Computed values

r²SCAN run on rhombohedral Ba₃Si₆O₁₂N₂(21̄1̄3) surface in R3̄ finished: surface energy = 0.79 J/m²
r²SCAN run on rhombohedral Hf₅Ta₂C₆O₂(0001) surface in R3̄m finished: surface energy = 0.12 J/m²
r²SCAN run on monoclinic NaZnIn₂(PO₄)₃(110) surface in C2/c finished: surface energy = 0.58 J/m²
r²SCAN+U+rVV10 run on Cs2Li2Ni3Mn2O6(AsO4)2 in P-1, (001) surface finished: surface energy = 0.17 J/m²
r²SCAN run on orthorhombic PbB₂O₄ (lead metaborate) in Pbcn, (102) facet finished: surface energy = 0.25 J/m²
r²SCAN run on rhombohedral ScSbO₃(101̄1) surface in R3m finished: surface energy = 0.70 J/m²
r²SCAN run on monoclinic Nd₅CSe₄(010) surface in C2/m finished: surface energy = 0.79 J/m²
r²SCAN run on CaCu2Si2 in I4/mmm, (101) surface finished: surface energy = 1.29 J/m²
GGA-PBEsol run on tetragonal zirconium nickel germanide Zr₄NiGe(312) surface in I422, spin-unpolarized finished: surface energy = 1.95 J/m²
r²SCAN run on Ca4Ru6O19 in I23, (310) surface (remark: may be polar) finished: surface energy = 1.06 J/m²
r²SCAN run on monoclinic MgTiO₃ (magnesium titanate) in P2₁/c, (111̄) facet finished: surface energy = 1.19 J/m²
r²SCAN run on orthorhombic TiMnCo intermetallic in Cmcm, (111) facet finished: surface energy = 2.40 J/m²
r²SCAN+rVV10 run on Nb3O7 in P21/m, (100) surface finished: surface energy = 0.56 J/m²
r²SCAN run on tetragonal Y₃SiN₄H(100) surface in I4/mcm finished: surface energy = 1.77 J/m²
r²SCAN+rVV10 run on monoclinic LuTe₃ (lutetium tritelluride) in P2₁/c, (001) facet finished: surface energy = 0.14 J/m²
r²SCAN run on Lu7AgGe4O20 in P1, (011) surface finished: surface energy = 1.10 J/m²
r²SCAN+rVV10 run on monoclinic Mg₃₄SiTe₃₆(111) surface in Pm finished: surface energy = 0.51 J/m²
r²SCAN run on hexagonal Hf₂Al intermetallic in P6₃/mmc, (213̄0) facet finished: surface energy = 2.06 J/m²
r²SCAN run on Zn3Si2P2Se4 in I-42d, (001) surface finished: surface energy = 0.48 J/m²
r²SCAN run on triclinic indium aluminum sulfide In₅Al₇S₁₈(21̄0) surface in P1 finished: surface energy = 0.51 J/m²
r²SCAN+rVV10 run on orthorhombic silver tantalum sulfide AgTaS₃(021) surface in Cmcm finished: surface energy = 0.79 J/m²
r²SCAN run on orthorhombic niobium iron cobalt silicide Nb₂Fe₂CoSi(100) surface in Cmcm finished: surface energy = 2.56 J/m²
r²SCAN run on cubic TiCoSn intermetallic in F4̄3m, (331) facet finished: surface energy = 1.57 J/m²
r²SCAN run on monoclinic manganese tin oxide MnSn₂O₅(101̄) surface in Cc finished: surface energy = 1.06 J/m²